First-principles data

At the r²SCAN level, a Ga atom (bonded to 4 O; 2.75 Å from the defect) at interstitial H (charge -1; as a hydroxyl; nearest metals Ga at 2.2 Å, Ga at 2.7 Å, Ga at 2.7 Å, Ga at 2.8 Å and In at 3.0 Å) in amorphous phase of In-Ga-Zn-O with 1:4:1 cation stoichiometry (remark: not checked against measurements; a learned potential made the glass; metals trap two of the electrons, and in HSE06 such forms are almost never as stable as charge +1; includes a lasting rearrangement of the glass; without the cell's charged background, about 0.2 eV higher per unit of positive charge; with the core hole its sign may differ) shows an initial-state Ga 1s binding-energy shift (relative to its element's mean in the defect-free film) of 0.15 eV and an initial-state Ga 1s binding-energy shift (relative to the same atom without the defect) of -0.18 eV.